ScNiRhCu (Pmmm)
functional: DFT-r2SCAN
mean Bader charge (Sc): 1.55 e
mean Bader charge (Ni): -0.40 e
mean Bader charge (Rh): -0.90 e
mean Bader charge (Cu): -0.25 e

Ca3GaSb3 (Cmce)
functional: r²SCAN+rVV10
band centre from the valence band top (filled shells, Sb 5p): -1.95 eV

Y4TlIn3 (P4/mmm)
functional: DFT-r2SCAN
mean Bader basin volume (Y): 18.6 Å³
mean Bader basin volume (Tl): 35.1 Å³
mean Bader basin volume (In): 34.5 Å³

YCu3Ni4O12 (Im-3)
functional: r²SCAN+U
net magnetic moment: 0.2 μB/atom

tantalum tetrachloride (TaCl4) (C2/m)
functional: r²SCAN+rVV10
electron density of states mass: 2.9 m_e
effective density of conduction states at 300 K: 1.2e+20 per cm³
distance to the next conduction band: 0.44 eV
hole density of states mass: 30 m_e
effective density of valence states at 300 K: 4.1e+21 per cm³
distance to the next valence band: 1.19 eV

ZrCuP2 (P4/nmm)
functional: DFT-r2SCAN
nearest neighbours (Cu–P): 2.41 Å
nearest neighbours (P–P): 2.54 Å
nearest neighbours (Zr–P): 2.71 Å

Na3Ca2PaO6 (C2/m)
functional: DFT-r2SCAN
electron density of states mass: 20 m_e
effective density of conduction states at 300 K: 2.2e+21 per cm³
distance to the next conduction band: 0.56 eV
hole mass: 4.1 m_e
hole density of states mass: 6.5 m_e
effective density of valence states at 300 K: 4.2e+20 per cm³

La3YO6 (R-3)
functional: DFT-r2SCAN
electrons per atom (filled shells, La 5d): 1.2
band centre from the valence band top (filled shells, La 5d): -1.59 eV
electrons per atom (filled shells, La 4f): 0.2
band centre from the valence band top (filled shells, La 4f): -0.83 eV
electrons per atom (filled shells, Y 4d): 1.2
band centre from the valence band top (filled shells, Y 4d): -1.63 eV

CrPN3 (Amm2)
functional: DFT-r2SCAN
nearest neighbours (P–N): 1.60 Å
nearest neighbours (Cr–N): 1.90 Å

Cs2Hg2I4Br2·H2O (Pc)
functional: r²SCAN+rVV10
electron mass (at 18° from [10−1]): 0.20 m_e
electron mass (along b): 0.43 m_e
electron mass (at 8° from [101]): 0.75 m_e

lead zirconate (PbZrO3) (I4/mcm)
functional: DFT-r2SCAN
electron density of states mass: 0.55 m_e
effective density of conduction states at 300 K: 1e+19 per cm³
distance to the next conduction band: 1.04 eV
hole mass: 0.84 m_e
hole density of states mass: 0.85 m_e
effective density of valence states at 300 K: 2e+19 per cm³

NaCrTi2O6 (C2/c)
functional: r²SCAN+U
distance to the next valence band of its spin: 0.00 eV

ScIrGa3 (Pm-3m)
functional: DFT-r2SCAN
remark: metallic, and in good metals electrons carry most of the heat
bulk over shear modulus: 2.31
longitudinal sound speed: 4.86 km/s
transverse sound speed: 2.55 km/s
mean sound speed: 2.85 km/s
Debye temperature: 336 K
minimum lattice thermal conductivity: 0.87 W/(m K)

U2Ni2Sn (P4/mbm)
functional: DFT-r2SCAN
nearest neighbours (Ni–Ni): 2.58 Å
nearest neighbours (U–Ni): 2.77 Å
nearest neighbours (Ni–Sn): 2.92 Å

Ba2NpSnS6 (P2_1/c)
functional: r²SCAN+rVV10
mean electron effective mass: 3.80 m_e

Y2Fe9Al8 (R-3m)
functional: DFT-r2SCAN
shear modulus: 87.0 GPa
Young's modulus: 211 GPa
Poisson ratio: 0.21
density: 5.37 g/cm³
hydrostatic bulk modulus: 121 GPa
universal anisotropy index: 0.32

Ca2PbCl6 (P-31m)
functional: r²SCAN+rVV10 shifted to the HSE06 gap
refractive index at 589 nm (across c): 1.85
refractive index at 589 nm (along c): 1.82

Rb2TiSe3 (P-1)
functional: r²SCAN+rVV10 shifted to the HSE06 gap
refractive index at 589 nm (at 7° from a): 2.21
refractive index at 589 nm (nearly perpendicular to the ac plane): 2.38
refractive index at 589 nm (nearly perpendicular to the ab plane): 2.49

FeGeP6 (C2/m)
functional: DFT-r2SCAN
remark: metallic, and in good metals electrons carry most of the heat
bulk over shear modulus: 1.29
longitudinal sound speed: 7.64 km/s
transverse sound speed: 4.72 km/s
mean sound speed: 5.20 km/s
Debye temperature: 614 K
minimum lattice thermal conductivity: 1.5 W/(m K)

YMg2Au4In (R-3m)
functional: DFT-r2SCAN
interband ε2 (3 eV): 7.7
interband ε2 (5 eV): 4.7

YbAgAuSi2 (I-4m2)
functional: DFT-r2SCAN
nearest neighbours (Si–Si): 2.28 Å
nearest neighbours (Ag–Si): 2.56 Å
nearest neighbours (Au–Si): 2.56 Å
nearest neighbours (Yb–Si): 3.19 Å

Sc2InP (R-3m)
functional: DFT-r2SCAN
colour CIELAB (L*): 74
colour CIELAB (a*): -1
colour CIELAB (b*): 0.00
colour CIELAB (C*): 1

Cr2TiTe4 (C2/m)
functional: r²SCAN+rVV10
states at the Fermi level: 0.17 per eV per atom

BaHgF6 (R-3m)
functional: DFT-r2SCAN
distance to the next valence band of its spin: 0.00 eV